First-principles data

| compound | symmetry | case | theory | remark | result |
|---|---|---|---|---|---|
| alpha-Al2O3 | R-3c | Hf on Al's site, charge 0, spin 1/2, about C3 symmetry, nucleus: O with 3 Al at 1.83 to 1.96 Å and 1 Hf at 2.03 Å, 2.03 Å from the atom with the most spin, mean of 3 alike | PBEsol on HSE06 geometries | - | isotropic hyperfine parameter a for ¹⁷O 0.25 MHz; anisotropic ¹⁷O hyperfine coupling constant b (A∥ = a + 2b) -2.84 MHz; oxygen-17 quadrupole coupling constant (QCC) 2.45 MHz; net unpaired spin inside the atomic Voronoi polyhedron 0.041 electrons |
| α-quartz SiO2 | P3221 | interstitial H, charge 0, spin 1/2, about C2 symmetry, nucleus: O with 2 Si at 1.61 to 1.62 Å, 2.42 Å from the atom with the most spin, mean of 2 alike | HSE06 | this charge is never the stable one | isotropic hyperfine parameter a for ¹⁷O -9.17 MHz; anisotropic ¹⁷O hyperfine coupling constant b (A∥ = a + 2b) -4.75 MHz; oxygen-17 quadrupole coupling constant (QCC) -5.47 MHz; quadrupole asymmetry parameter 0.20; net unpaired spin inside the atomic Voronoi polyhedron 0.024 electrons; s-projected spin magnetization within the atom's PAW sphere 0.001 electrons |